Simulation summary

1. Li2AgAsI6 in R-3: DFT-PBEsol conduction-band effective mass 0.44 m0
2. C30H36Br2N2O4 in P-1: r²SCAN+D3(BJ) (remark: doubtful) conduction-band effective mass 5.44 m0
3. Mg2SSeTe6Zn6 in Cm, with the lattice vectors of Cd2Zn6SeSTe6: DFT-PBEsol conduction-band effective mass 0.11 m0
4. Cl6KV in F-43m: rSCAN (remark: doubtful) conduction-band effective mass 2.28 m0